Q: What does r2SCAN+SOC give for monoclinic Ag3Pt(010) surface (C2/m) (slab thickness = 8.5 Å)?
A: The work function φ is 4.43 eV.

Q: What does optB88-vdW give for tetragonal AgPd5(101) surface (P4/mmm) (slab thickness = 10.7 Å)?
A: The work function φ is 4.99 eV.